According to r2SCAN, a Si dangling bond (backed by three C) with added O near the interface of SiO2 on the polar faces of 4H-SiC (model 3) (0.7 Å into the 4H-SiC from interface 1, the Si face, (0001), of 4H-SiC against SiO2) (remark: one site in one model; a lower structure may be missing; the same calculation in HSE06 missed its lab check) has a thermodynamic transition level ε(0/-1) relative to the 4H-SiC valence band maximum of 0.37 eV.